The Zn_Si-Vac_Si complex in diamond cubic Si [Fd-3m] (in its lowest form at each charge) was studied in HSE06 hybrid DFT, where its ΔEf (q = -1, EF = E_VBM) at a hydrostatic volume change ΔV/V0 = -1.5% equals -232 meV, its ΔEf (q = -1, EF = E_VBM) at a hydrostatic volume change ΔV/V0 = +1.5% equals 205 meV, its change in defect formation energy at -2% biaxial strain in the (001) plane, most favorable orientation, charge state -1, Fermi level at the VBM equals -606 meV, its change in defect formation energy at +2% biaxial strain in the (001) plane, most favorable orientation, charge state -1, Fermi level at the VBM equals 96 meV, its E_form(ε = -1%) − E_form(ε = 0), uniaxial σ ∥ [110], q = -1, EF = EV, lowest-energy orientation equals -235 meV and its E_form(ε = +1%) − E_form(ε = 0), uniaxial σ ∥ [110], q = -1, EF = EV, lowest-energy orientation equals -46 meV.
The point defect Sb_Ta in cubic TaC was studied in DFT (PBEsol) (remark: not checked against measurements), where its hydrostatic strain-induced shift in formation energy at ΔV/V = -1.5% equals 164 meV, its hydrostatic strain-induced shift in formation energy at ΔV/V = +1.5% equals -167 meV, its formation energy relative to the unstrained crystal at -2% biaxial strain in the (001) plane equals 356 meV, its formation energy relative to the unstrained crystal at +2% biaxial strain in the (001) plane equals -373 meV, its formation energy relative to the unstrained crystal at -1% strain under [100] uniaxial stress equals 81 meV and its formation energy relative to the unstrained crystal at +1% strain under [100] uniaxial stress equals -80 meV.
W on Si's site in 4H-SiC [P63mc] (in its lowest form at each charge) was studied in HSE06 hybrid DFT (remark: not checked against measurements), where its ΔEf (q = +2, EF = E_VBM) at a hydrostatic volume change ΔV/V0 = -1.5% equals 120 meV, its ΔEf (q = +2, EF = E_VBM) at a hydrostatic volume change ΔV/V0 = +1.5% equals -116 meV, its formation enthalpy change of the defect in charge state +2 with -2% equibiaxial strain in the (001) plane, Fermi energy at the valence-band edge equals 524 meV, its formation enthalpy change of the defect in charge state +2 with +2% equibiaxial strain in the (001) plane, Fermi energy at the valence-band edge equals -198 meV, its E_form(ε = -1%) − E_form(ε = 0), uniaxial σ ∥ [100], q = +2, EF = EV, lowest-energy orientation equals 206 meV and its E_form(ε = +1%) − E_form(ε = 0), uniaxial σ ∥ [100], q = +2, EF = EV, lowest-energy orientation equals -6 meV.
Within HSE06 hybrid DFT, the point defect Mg_Ti in anatase (TiO2) (in its lowest form at each charge) (remark: not checked against measurements) is found to have a ΔEf (q = -2, EF = E_VBM) at a hydrostatic volume change ΔV/V0 = -1.5% of 66 meV, a formation enthalpy change of the defect in charge state -2 with -2% equibiaxial strain in the (001) plane, Fermi energy at the valence-band edge of 325 meV and a formation energy relative to the unstrained crystal at -1% strain under [100] uniaxial stress, charge -2, Fermi energy at the valence band edge of 72 meV.
Ti on Zr's site in monoclinic ZrO2 [P21/c] (in its lowest form at each charge) was studied in HSE06 hybrid DFT (remark: not checked against measurements), where its ΔEf (q = 0) at a hydrostatic volume change ΔV/V0 = -1.5% equals -101 meV, its ΔEf (q = 0) at a hydrostatic volume change ΔV/V0 = +1.5% equals 96 meV, its formation energy at -2% (001) biaxial strain relative to the unstrained crystal, q = 0 equals -254 meV, its formation energy at +2% (001) biaxial strain relative to the unstrained crystal, q = 0 equals 184 meV, its formation energy relative to the unstrained crystal at -1% strain under [100] uniaxial stress, defect charge 0 equals -31 meV and its formation energy relative to the unstrained crystal at +1% strain under [100] uniaxial stress, defect charge 0 equals 33 meV.
The point defect Al_Sn in rutile SnO2 [P42/mnm] (in its lowest form at each charge) was studied in HSE06 hybrid DFT (remark: the supercell may bias an open shell's anisotropy; not checked against measurements), where its ΔEf (q = 0) at a hydrostatic volume change ΔV/V0 = -1.5% equals -137 meV, its ΔEf (q = 0) at a hydrostatic volume change ΔV/V0 = +1.5% equals 124 meV, its formation energy at -2% (001) biaxial strain relative to the unstrained crystal, q = 0 equals -183 meV, its formation energy at +2% (001) biaxial strain relative to the unstrained crystal, q = 0 equals 118 meV, its ΔE_form (-1% strain, uniaxial stress ∥ [100], q = 0, most stable orientation) equals -16 meV and its ΔE_form (+1% strain, uniaxial stress ∥ [100], q = 0, most stable orientation) equals 15 meV.
The point defect Na_Al in wurtzite AlN (in its lowest form at each charge) was studied in HSE06 hybrid DFT (remark: not checked against measurements), where its ΔEf (q = -2, EF = E_VBM) at a hydrostatic volume change ΔV/V0 = -1.5% equals 200 meV, its ΔEf (q = -2, EF = E_VBM) at a hydrostatic volume change ΔV/V0 = +1.5% equals -205 meV, its formation enthalpy change of the defect in charge state -2 with -2% equibiaxial strain in the (001) plane, Fermi energy at the valence-band edge equals 817 meV, its formation enthalpy change of the defect in charge state -2 with +2% equibiaxial strain in the (001) plane, Fermi energy at the valence-band edge equals -904 meV, its E_form(ε = -1%) − E_form(ε = 0), uniaxial σ ∥ [100], q = -2, EF = EV, lowest-energy orientation equals 156 meV and its E_form(ε = +1%) − E_form(ε = 0), uniaxial σ ∥ [100], q = -2, EF = EV, lowest-energy orientation equals -165 meV.
Within DFT (PBEsol), the point defect Rh_W in bcc W (remark: a doubtful electronic state; this method missed its lab check) is found to have a hydrostatic strain-induced shift in formation energy at ΔV/V = -1.5% of -51 meV, a hydrostatic strain-induced shift in formation energy at ΔV/V = +1.5% of 46 meV, a formation energy relative to the unstrained crystal at -2% biaxial strain in the (110) plane of -106 meV, a formation energy relative to the unstrained crystal at +2% biaxial strain in the (110) plane of 48 meV, a formation energy relative to the unstrained crystal at -1% strain under [100] uniaxial stress of -24 meV and a formation energy relative to the unstrained crystal at +1% strain under [100] uniaxial stress of 5 meV.
The F_O-Vac_O complex in monoclinic HfO2 (in its lowest form at each charge) was studied in HSE06 hybrid DFT (remark: not checked against measurements), where its ΔEf (q = -1, EF = E_VBM) at a hydrostatic volume change ΔV/V0 = -1.5% equals 27 meV, its ΔEf (q = -1, EF = E_VBM) at a hydrostatic volume change ΔV/V0 = +1.5% equals -11 meV, its formation enthalpy change of the defect in charge state -1 with -2% equibiaxial strain in the (001) plane, Fermi energy at the valence-band edge equals 183 meV, its formation enthalpy change of the defect in charge state -1 with +2% equibiaxial strain in the (001) plane, Fermi energy at the valence-band edge equals -203 meV, its formation energy relative to the unstrained crystal at -1% strain under [100] uniaxial stress, charge -1, Fermi energy at the valence band edge equals 48 meV and its formation energy relative to the unstrained crystal at +1% strain under [100] uniaxial stress, charge -1, Fermi energy at the valence band edge equals -55 meV.
The point defect Hf_Ga in wurtzite GaN [P63mc] (in its lowest form at each charge) was studied in HSE06 hybrid DFT (remark: not checked against measurements), where its ΔEf (q = +1, EF = E_VBM) at a hydrostatic volume change ΔV/V0 = -1.5% equals 137 meV, its ΔEf (q = +1, EF = E_VBM) at a hydrostatic volume change ΔV/V0 = +1.5% equals -131 meV, its formation enthalpy change of the defect in charge state +1 with -2% equibiaxial strain in the (001) plane, Fermi energy at the valence-band edge equals 400 meV, its formation enthalpy change of the defect in charge state +1 with +2% equibiaxial strain in the (001) plane, Fermi energy at the valence-band edge equals -265 meV, its formation energy relative to the unstrained crystal at -1% strain under [100] uniaxial stress, charge +1, Fermi energy at the valence band edge equals 105 meV and its formation energy relative to the unstrained crystal at +1% strain under [100] uniaxial stress, charge +1, Fermi energy at the valence band edge equals -34 meV.
The C_B-Vac_B complex in c-BN (in its lowest form at each charge) was studied in HSE06 hybrid DFT (remark: not checked against measurements), where its ΔEf (q = 0) at a hydrostatic volume change ΔV/V0 = -1.5% equals -16 meV, its ΔEf (q = 0) at a hydrostatic volume change ΔV/V0 = +1.5% equals 5 meV, its formation energy relative to the unstrained crystal at -2% biaxial strain in the (001) plane, most stable orientation, defect charge 0 equals -133 meV, its formation energy relative to the unstrained crystal at +2% biaxial strain in the (001) plane, most stable orientation, defect charge 0 equals -97 meV, its ΔE_form (-1% strain, uniaxial stress ∥ [110], q = 0, most stable orientation) equals -51 meV and its ΔE_form (+1% strain, uniaxial stress ∥ [110], q = 0, most stable orientation) equals -57 meV.
Within HSE06 hybrid DFT, N on O's site in HfSiO4 [I41/amd] (in its lowest form at each charge) (remark: not checked against measurements) is found to have a ΔEf (q = -1, EF = E_VBM) at a hydrostatic volume change ΔV/V0 = -1.5% of 70 meV, a ΔEf (q = -1, EF = E_VBM) at a hydrostatic volume change ΔV/V0 = +1.5% of -73 meV, a formation enthalpy change of the defect in charge state -1 with -2% equibiaxial strain in the (001) plane, Fermi energy at the valence-band edge of 92 meV, a formation enthalpy change of the defect in charge state -1 with +2% equibiaxial strain in the (001) plane, Fermi energy at the valence-band edge of -103 meV, an E_form(ε = -1%) − E_form(ε = 0), uniaxial σ ∥ [100], q = -1, EF = EV, lowest-energy orientation of 20 meV and an E_form(ε = +1%) − E_form(ε = 0), uniaxial σ ∥ [100], q = -1, EF = EV, lowest-energy orientation of -26 meV.
Within DFT (PBEsol), the point defect Li_Ta in bcc Ta (remark: this method missed its lab check) is found to have a hydrostatic strain-induced shift in formation energy at ΔV/V = -1.5% of -64 meV, a hydrostatic strain-induced shift in formation energy at ΔV/V = +1.5% of 50 meV, a formation energy relative to the unstrained crystal at -2% biaxial strain in the (110) plane of -128 meV, a formation energy relative to the unstrained crystal at +2% biaxial strain in the (110) plane of 21 meV, a formation energy relative to the unstrained crystal at -1% strain under [100] uniaxial stress of -15 meV and a formation energy relative to the unstrained crystal at +1% strain under [100] uniaxial stress of 5 meV.
The point defect Vac_Al in θ-Al2O3 [C2/m] (in its lowest form at each charge) was studied in HSE06 hybrid DFT (remark: the supercell may bias an open shell's anisotropy; not checked against measurements), where its ΔEf (q = -1, EF = E_VBM) at a hydrostatic volume change ΔV/V0 = -1.5% equals -55 meV, its ΔEf (q = -1, EF = E_VBM) at a hydrostatic volume change ΔV/V0 = +1.5% equals 41 meV, its formation enthalpy change of the defect in charge state -1 with -2% equibiaxial strain in the (001) plane, Fermi energy at the valence-band edge equals -341 meV, its formation enthalpy change of the defect in charge state -1 with +2% equibiaxial strain in the (001) plane, Fermi energy at the valence-band edge equals 321 meV, its formation energy relative to the unstrained crystal at -1% strain under [100] uniaxial stress, charge -1, Fermi energy at the valence band edge equals -6 meV and its formation energy relative to the unstrained crystal at +1% strain under [100] uniaxial stress, charge -1, Fermi energy at the valence band edge equals 10 meV.
Within HSE06 hybrid DFT, the Li_Zn-W_In complex in InGaZnO4 [P2/m] (with its cations ordered, in its lowest form at each charge) (remark: the supercell may bias an open shell's anisotropy; not checked against measurements) is found to have a ΔEf (q = +1, EF = E_VBM) at a hydrostatic volume change ΔV/V0 = -1.5% of -45 meV, a ΔEf (q = +1, EF = E_VBM) at a hydrostatic volume change ΔV/V0 = +1.5% of 30 meV, a formation enthalpy change of the defect in charge state +1 with -2% equibiaxial strain in the (001) plane, Fermi energy at the valence-band edge of -246 meV, a formation enthalpy change of the defect in charge state +1 with +2% equibiaxial strain in the (001) plane, Fermi energy at the valence-band edge of 268 meV, a formation energy relative to the unstrained crystal at -1% strain under [100] uniaxial stress, charge +1, Fermi energy at the valence band edge of -26 meV and a formation energy relative to the unstrained crystal at +1% strain under [100] uniaxial stress, charge +1, Fermi energy at the valence band edge of 27 meV.
Within HSE06 hybrid DFT, the N_O-Vac_O complex in monoclinic Ga2O3 (in its lowest form at each charge) (remark: the supercell may bias an open shell's anisotropy; not checked against measurements) is found to have a ΔEf (q = +2, EF = E_VBM) at a hydrostatic volume change ΔV/V0 = -1.5% of 114 meV, a ΔEf (q = +2, EF = E_VBM) at a hydrostatic volume change ΔV/V0 = +1.5% of -122 meV, a formation enthalpy change of the defect in charge state +2 with -2% equibiaxial strain in the (001) plane, Fermi energy at the valence-band edge of 144 meV, a formation enthalpy change of the defect in charge state +2 with +2% equibiaxial strain in the (001) plane, Fermi energy at the valence-band edge of -56 meV, a formation energy relative to the unstrained crystal at -1% strain under [100] uniaxial stress, charge +2, Fermi energy at the valence band edge of 6 meV and a formation energy relative to the unstrained crystal at +1% strain under [100] uniaxial stress, charge +2, Fermi energy at the valence band edge of -8 meV.
The point defect Pd_Al in L12 Al3Sc was studied in DFT (PBEsol) (remark: not checked against measurements), where its hydrostatic strain-induced shift in formation energy at ΔV/V = -1.5% equals -14 meV, its hydrostatic strain-induced shift in formation energy at ΔV/V = +1.5% equals 14 meV, its change in defect formation energy at -2% biaxial strain in the (001) plane, most favorable orientation equals -60 meV, its change in defect formation energy at +2% biaxial strain in the (001) plane, most favorable orientation equals -22 meV, its strain-induced shift in formation energy for the lowest-energy defect orientation, uniaxial stress along [100], -1% strain equals -28 meV and its strain-induced shift in formation energy for the lowest-energy defect orientation, uniaxial stress along [100], +1% strain equals -5 meV.
Within HSE06 hybrid DFT, the point defect Sb_La in A-La2O3 (in its lowest form at each charge) (remark: not checked against measurements) is found to have a ΔEf (q = -2, EF = E_VBM) at a hydrostatic volume change ΔV/V0 = -1.5% of 208 meV, a ΔEf (q = -2, EF = E_VBM) at a hydrostatic volume change ΔV/V0 = +1.5% of -227 meV, a formation enthalpy change of the defect in charge state -2 with -2% equibiaxial strain in the (001) plane, Fermi energy at the valence-band edge of 349 meV, a formation enthalpy change of the defect in charge state -2 with +2% equibiaxial strain in the (001) plane, Fermi energy at the valence-band edge of -683 meV, an E_form(ε = -1%) − E_form(ε = 0), uniaxial σ ∥ [100], q = -2, EF = EV, lowest-energy orientation of -65 meV and an E_form(ε = +1%) − E_form(ε = 0), uniaxial σ ∥ [100], q = -2, EF = EV, lowest-energy orientation of -137 meV.
The N_O-H_i complex in bixbyite In2O3 (in its lowest form at each charge) was studied in HSE06 hybrid DFT (remark: not checked against measurements), where its ΔEf (q = 0) at a hydrostatic volume change ΔV/V0 = -1.5% equals 57 meV, its ΔEf (q = 0) at a hydrostatic volume change ΔV/V0 = +1.5% equals -56 meV, its formation energy relative to the unstrained crystal at -2% biaxial strain in the (001) plane, most stable orientation, defect charge 0 equals 38 meV, its formation energy relative to the unstrained crystal at +2% biaxial strain in the (001) plane, most stable orientation, defect charge 0 equals -108 meV, its ΔE_form (-1% strain, uniaxial stress ∥ [110], q = 0, most stable orientation) equals 0 meV and its ΔE_form (+1% strain, uniaxial stress ∥ [110], q = 0, most stable orientation) equals -26 meV.
The B_Si-B_Si complex in β-Si3N4 (in its lowest form at each charge) was studied in HSE06 hybrid DFT (remark: the pair may not be bound; not checked against measurements), where its ΔEf (q = -2, EF = E_VBM) at a hydrostatic volume change ΔV/V0 = -1.5% equals -337 meV, its ΔEf (q = -2, EF = E_VBM) at a hydrostatic volume change ΔV/V0 = +1.5% equals 320 meV, its formation enthalpy change of the defect in charge state -2 with -2% equibiaxial strain in the (001) plane, Fermi energy at the valence-band edge equals -769 meV, its formation enthalpy change of the defect in charge state -2 with +2% equibiaxial strain in the (001) plane, Fermi energy at the valence-band edge equals 636 meV, its E_form(ε = -1%) − E_form(ε = 0), uniaxial σ ∥ [100], q = -2, EF = EV, lowest-energy orientation equals -116 meV and its E_form(ε = +1%) − E_form(ε = 0), uniaxial σ ∥ [100], q = -2, EF = EV, lowest-energy orientation equals 90 meV.
Within HSE06 hybrid DFT, the point defect Cd_Si in zinc blende SiGe [F-43m] (an ordered alloy, in its lowest form at each charge) (remark: not checked against measurements) is found to have a ΔEf (q = -2, EF = E_VBM) at a hydrostatic volume change ΔV/V0 = -1.5% of 97 meV, a ΔEf (q = -2, EF = E_VBM) at a hydrostatic volume change ΔV/V0 = +1.5% of -97 meV, a change in defect formation energy at -2% biaxial strain in the (001) plane, most favorable orientation, charge state -2, Fermi level at the VBM of -44 meV, a change in defect formation energy at +2% biaxial strain in the (001) plane, most favorable orientation, charge state -2, Fermi level at the VBM of -526 meV, an E_form(ε = -1%) − E_form(ε = 0), uniaxial σ ∥ [110], q = -2, EF = EV, lowest-energy orientation of -104 meV and an E_form(ε = +1%) − E_form(ε = 0), uniaxial σ ∥ [110], q = -2, EF = EV, lowest-energy orientation of -125 meV.
Within DFT (PBEsol), Ag on Ni's site in NiSi2 [Fm-3m] (remark: not checked against measurements) is found to have a hydrostatic strain-induced shift in formation energy at ΔV/V = -1.5% of 219 meV, a hydrostatic strain-induced shift in formation energy at ΔV/V = +1.5% of -212 meV, a formation energy relative to the unstrained crystal at -2% biaxial strain in the (001) plane of 125 meV, a formation energy relative to the unstrained crystal at +2% biaxial strain in the (001) plane of -212 meV, a formation energy relative to the unstrained crystal at -1% strain under [100] uniaxial stress of 19 meV and a formation energy relative to the unstrained crystal at +1% strain under [100] uniaxial stress of -29 meV.
Within HSE06 hybrid DFT, the point defect Hg_C in cubic diamond (C) (in its lowest form at each charge) (remark: the spin is unsure) is found to have a ΔEf (q = 0) at a hydrostatic volume change ΔV/V0 = -1.5% of 737 meV, a ΔEf (q = 0) at a hydrostatic volume change ΔV/V0 = +1.5% of -718 meV, a formation energy relative to the unstrained crystal at -2% biaxial strain in the (001) plane, most stable orientation, defect charge 0 of 1556 meV, a formation energy relative to the unstrained crystal at +2% biaxial strain in the (001) plane, most stable orientation, defect charge 0 of -1796 meV, a ΔE_form (-1% strain, uniaxial stress ∥ [110], q = 0, most stable orientation) of 371 meV and a ΔE_form (+1% strain, uniaxial stress ∥ [110], q = 0, most stable orientation) of -530 meV.
Within HSE06 hybrid DFT, the Vac_As-H_i complex in zinc blende AlAs [F-43m] (in its lowest form at each charge) (remark: not checked against measurements) is found to have a ΔEf (q = -1, EF = E_VBM) at a hydrostatic volume change ΔV/V0 = -1.5% of -136 meV, a ΔEf (q = -1, EF = E_VBM) at a hydrostatic volume change ΔV/V0 = +1.5% of 122 meV, an E_form(ε = -1%) − E_form(ε = 0), uniaxial σ ∥ [110], q = -1, EF = EV, lowest-energy orientation of -186 meV and an E_form(ε = +1%) − E_form(ε = 0), uniaxial σ ∥ [110], q = -1, EF = EV, lowest-energy orientation of -63 meV.
The Vac_O-Vac_O complex in HfZrO4 [Pc] (an ordered alloy, in its lowest form at each charge) was studied in HSE06 hybrid DFT (remark: not checked against measurements), where its ΔEf (q = +2, EF = E_VBM) at a hydrostatic volume change ΔV/V0 = -1.5% equals -54 meV, its ΔEf (q = +2, EF = E_VBM) at a hydrostatic volume change ΔV/V0 = +1.5% equals 23 meV, its formation enthalpy change of the defect in charge state +2 with -2% equibiaxial strain in the (001) plane, Fermi energy at the valence-band edge equals -188 meV, its formation enthalpy change of the defect in charge state +2 with +2% equibiaxial strain in the (001) plane, Fermi energy at the valence-band edge equals -14 meV, its formation energy relative to the unstrained crystal at -1% strain under [100] uniaxial stress, charge +2, Fermi energy at the valence band edge equals -13 meV and its formation energy relative to the unstrained crystal at +1% strain under [100] uniaxial stress, charge +2, Fermi energy at the valence band edge equals -5 meV.
Within DFT (PBEsol), the point defect Ru_Co in B20 CoSi (remark: not checked against measurements) is found to have a hydrostatic strain-induced shift in formation energy at ΔV/V = -1.5% of 130 meV, a hydrostatic strain-induced shift in formation energy at ΔV/V = +1.5% of -123 meV, a formation energy relative to the unstrained crystal at -2% biaxial strain in the (001) plane of 224 meV, a formation energy relative to the unstrained crystal at +2% biaxial strain in the (001) plane of -188 meV, a formation energy relative to the unstrained crystal at -1% strain under [100] uniaxial stress of 38 meV and a formation energy relative to the unstrained crystal at +1% strain under [100] uniaxial stress of -35 meV.
Within RPBE, Fe on Ni's site in Ni [Fm-3m] (remark: this method missed its lab check) is found to have a hydrostatic strain-induced shift in formation energy at ΔV/V = -1.5% of 16 meV, a hydrostatic strain-induced shift in formation energy at ΔV/V = +1.5% of -15 meV, a formation energy relative to the unstrained crystal at -2% biaxial strain in the (111) plane of 32 meV, a formation energy relative to the unstrained crystal at +2% biaxial strain in the (111) plane of -25 meV, a formation energy relative to the unstrained crystal at -1% strain under [100] uniaxial stress of 3 meV and a formation energy relative to the unstrained crystal at +1% strain under [100] uniaxial stress of -3 meV.
The As_Si-B_Si complex in alpha-quartz SiO2 (in its lowest form at each charge) was studied in HSE06 hybrid DFT (remark: the supercell may bias an open shell's anisotropy; not checked against measurements), where its ΔEf (q = +1, EF = E_VBM) at a hydrostatic volume change ΔV/V0 = -1.5% equals -71 meV, its ΔEf (q = +1, EF = E_VBM) at a hydrostatic volume change ΔV/V0 = +1.5% equals 76 meV, its formation enthalpy change of the defect in charge state +1 with -2% equibiaxial strain in the (001) plane, Fermi energy at the valence-band edge equals -156 meV, its formation enthalpy change of the defect in charge state +1 with +2% equibiaxial strain in the (001) plane, Fermi energy at the valence-band edge equals 184 meV, its E_form(ε = -1%) − E_form(ε = 0), uniaxial σ ∥ [100], q = +1, EF = EV, lowest-energy orientation equals -42 meV and its E_form(ε = +1%) − E_form(ε = 0), uniaxial σ ∥ [100], q = +1, EF = EV, lowest-energy orientation equals 48 meV.
Within HSE06 hybrid DFT, the point defect Vac_Ga in ZB GaAs (in its lowest form at each charge) is found to have a ΔEf (q = -3, EF = E_VBM) at a hydrostatic volume change ΔV/V0 = -1.5% of -102 meV, a ΔEf (q = -3, EF = E_VBM) at a hydrostatic volume change ΔV/V0 = +1.5% of 83 meV, a change in defect formation energy at -2% biaxial strain in the (001) plane, most favorable orientation, charge state -3, Fermi level at the VBM of -428 meV, a change in defect formation energy at +2% biaxial strain in the (001) plane, most favorable orientation, charge state -3, Fermi level at the VBM of -318 meV, an E_form(ε = -1%) − E_form(ε = 0), uniaxial σ ∥ [110], q = -3, EF = EV, lowest-energy orientation of -217 meV and an E_form(ε = +1%) − E_form(ε = 0), uniaxial σ ∥ [110], q = -3, EF = EV, lowest-energy orientation of -73 meV.
Within HSE06 hybrid DFT, the point defect Al_Ge in rutile GeO2 [P42/mnm] (in its lowest form at each charge) (remark: the supercell may bias an open shell's anisotropy; not checked against measurements) is found to have a ΔEf (q = 0) at a hydrostatic volume change ΔV/V0 = -1.5% of 15 meV, a ΔEf (q = 0) at a hydrostatic volume change ΔV/V0 = +1.5% of -18 meV, a formation energy at -2% (001) biaxial strain relative to the unstrained crystal, q = 0 of 38 meV, a formation energy at +2% (001) biaxial strain relative to the unstrained crystal, q = 0 of -45 meV, a formation energy relative to the unstrained crystal at -1% strain under [100] uniaxial stress, defect charge 0 of 5 meV and a formation energy relative to the unstrained crystal at +1% strain under [100] uniaxial stress, defect charge 0 of -6 meV.
Within DFT (PBEsol), As on Si's site in α-MoSi2 [I4/mmm] (remark: not checked against measurements) is found to have a hydrostatic strain-induced shift in formation energy at ΔV/V = -1.5% of 55 meV, a hydrostatic strain-induced shift in formation energy at ΔV/V = +1.5% of -53 meV, a formation energy relative to the unstrained crystal at -2% biaxial strain in the (001) plane of 187 meV, a formation energy relative to the unstrained crystal at +2% biaxial strain in the (001) plane of -175 meV, a formation energy relative to the unstrained crystal at -1% strain under [100] uniaxial stress of 31 meV and a formation energy relative to the unstrained crystal at +1% strain under [100] uniaxial stress of -36 meV.
The point defect Cl_P in zinc blende GaP (in its lowest form at each charge) was studied in HSE06 hybrid DFT (remark: not checked against measurements), where its ΔEf (q = 0) at a hydrostatic volume change ΔV/V0 = -1.5% equals 37 meV, its ΔEf (q = 0) at a hydrostatic volume change ΔV/V0 = +1.5% equals -44 meV, its formation energy relative to the unstrained crystal at -2% biaxial strain in the (001) plane, most stable orientation, defect charge 0 equals -270 meV, its formation energy relative to the unstrained crystal at +2% biaxial strain in the (001) plane, most stable orientation, defect charge 0 equals -214 meV, its ΔE_form (-1% strain, uniaxial stress ∥ [110], q = 0, most stable orientation) equals -129 meV and its ΔE_form (+1% strain, uniaxial stress ∥ [110], q = 0, most stable orientation) equals -56 meV.